Computed values

acetic acid adsorbed on fluorinated bixbyite Y2O3(111), with 3.1 bridging F per nm², coverage 0.52 per nm², reacted: split into C2H3O2 (on Y) and H (on O), 1 O-H bond opened | HSE06-D3//r2SCAN+rVV10 (remark: not checked against measurements; other products may be lower) | reactive adsorption energy from the gas (negative if exothermic) -2.74 eV
gas-phase reaction NH2CH2CH2NH2 → 2 CH2NH2 | RPBE//PBE0-D3(BJ) (remark: not checked against measurements) | enthalpy of reaction at 298 K 259.4 kJ mol⁻¹
single gas-phase pair of neutral Sc and Se atoms, lowest electronic state found, head-on collision, vs. center-of-mass energy | scalar-relativistic LDA (remark: not checked against measurements) | classical turning point at 1 eV 1.678 Å | classical turning point at 3 eV 1.627 Å | classical turning point at 10 eV 1.499 Å | classical turning point at 30 eV 1.297 Å | classical turning point at 100 eV 1.026 Å | classical turning point at 300 eV 0.777 Å
amorphous indium gallium oxide with an atomic In:Ga ratio of 2:1, Ga atom (bonded to 5 O; 3.44 Å from the defect) at interstitial H (charge +1; as a hydroxyl; nearest metals Ga at 2.5 Å, Ga at 2.6 Å, In at 2.7 Å, In at 2.8 Å and In at 2.9 Å) | DFT-r2SCAN (remark: not checked against measurements; a learned potential made the glass; without the cell's charged background, about 0.2 eV higher per unit of positive charge; with the core hole its sign may differ) | initial-state Ga 1s core-level binding energy shift relative to the Ga average in the defect-free film -0.02 eV | initial-state Ga 1s core-level shift (CLS) from the same atom's binding energy in the pristine structure -0.01 eV
Br–Si bond cleavage in adsorbed SiBr on W(110), leaving Br* and Si* | RPBE//rev-vdW-DF2 (remark: not checked against measurements) | ΔE<sub>rxn</sub> (species adsorbed separately) -0.51 eV
alpha-quartz silica (space group P3<sub>2</sub>21, #154), F dopant on an O site neighboring a P dopant on a Si site (F<sub>O</sub>–P<sub>Si</sub>), most stable configuration of each charge state | DFT-HSE06 (remark: not checked against measurements) | formation enthalpy change ΔH<sub>f</sub> of the defect (q = -2, E<sub>F</sub> = E<sub>VBM</sub>) at -1.5% hydrostatic volumetric strain 19 meV | formation enthalpy change ΔH<sub>f</sub> of the defect (q = -2, E<sub>F</sub> = E<sub>VBM</sub>) at +1.5% hydrostatic volumetric strain -18 meV | change in defect formation energy at -2% biaxial strain in the (001) plane for charge state -2, with the Fermi level at the VBM 123 meV | change in defect formation energy at +2% biaxial strain in the (001) plane for charge state -2, with the Fermi level at the VBM -139 meV | change in defect formation energy at -1% strain under uniaxial stress along [100] for charge state -2, most favorable orientation, Fermi level at the VBM 10 meV | change in defect formation energy at +1% strain under uniaxial stress along [100] for charge state -2, most favorable orientation, Fermi level at the VBM -100 meV
cleavage of the Si-N bond in Si(OH)<sub>3</sub>-NH<sub>2</sub> (a Si3N4 model cluster) by aqueous F⁻, associative pathway, 2 additional explicit waters, etchant concentration 1 mol/L | ωB97M-V/SMD//B3LYP-D4 (remark: this method missed its lab check; the change with temperature is unreliable; ωB97M-V's Si-N barriers are far below those from measured etch rates) | activation free energy at 80 °C (largest rise from the reactants or any earlier minimum) 45.1 kJ mol⁻¹ | base-10 logarithm of the per-bond Eyring rate in s⁻¹ at 80 °C and an etchant concentration of 1 mol L⁻¹ 6.2
gaseous ZrMe(OMe)3 | PBE0-D3(BJ) | molecular dipole moment 1.97 D | ε<sub>HOMO</sub> -6.93 eV | calculated E<sub>gap</sub> (HOMO-LUMO) 6.59 eV | zero-point vibrational energy 415.6 kJ mol⁻¹ | molar entropy under standard conditions of pressure, 298 K 506 J/(mol K) | harmonic wavenumber of the strongest infrared band 1209 cm^-1
scandium-doped wurtzite AlN (33.3% of cation sites), (0001) layer under equibiaxial strain of -3%, one Al<sub>32</sub>Sc<sub>16</sub>N<sub>48</sub> special quasi-random cell, domain-wall-free polarity inversion through the h-BN-like layered structure | HSE06 on r2SCAN+rVV10 geometries (remark: not checked against measurements) | ferroelectric switching barrier 462.3 meV per formula unit
initially bare CoSi2(111), ending in a Si-Co-Si trilayer, after adsorbing 12.8 F per nm², reaction 1/2 F2(g) → F(surface), periodic surface cell, 1.10 nm² in area | RPBE//r2SCAN+rVV10 (remark: not checked against measurements; a rebuilt layer, which a real surface needn't reach) | mean differential reaction energy over the range from zero to this coverage -3.73 eV | mean energy of reaction for raising the coverage from 8.2 per nm² to this value -3.53 eV
N on O's site in amorphous In-Ga-Zn oxide (In:Ga:Zn = 1:3:2), at an O site originally bonded to Ga at 1.82 Å, Ga at 1.88 Å, Zn at 1.94 Å | DFT-HSE06 (remark: a learned potential made the glass; not checked against measurements, and a related check on crystals missed; one site in one model) | reaction energy for filling the oxygen vacancy with ½N<sub>2</sub> (charge state 0 → -1, Fermi level at the CBM, negative if favorable) 0.06 eV | reaction energy for filling the oxygen vacancy with ½N<sub>2</sub> (charge state +2 → -1, Fermi level at the CBM, negative if favorable) -1.26 eV
polar orthorhombic (Pca21) ZrO2 with Y on 6.25% of the cation sites and compensating vacancies on 1.56% of the O sites, (111) film at -2% biaxial strain, one quasi-random Zr30Y2O63 cell, lowest unconstrained path found for polarization reversal in 32 formula units | HSE06 on r2SCAN+rVV10 geometries | calculated band-gap energy (at the transition state) 5.19 eV